Computed values

RPBE against the same mixture predicts that Sr(N3)2 [Fddd] (compare: mixture) has a RPBE energy relative to the mixture of competing phases of 110 meV atom⁻¹.

RPBE against the same mixture predicts that Sr4Lu6O13 [P21/m] (compare: mixture) has a RPBE energy relative to the mixture of competing phases of 21 meV atom⁻¹.

RPBE against the same mixture predicts that Cs3MnF5 [P4/mmm] (compare: mixture) has a RPBE energy relative to the mixture of competing phases of 3 meV atom⁻¹.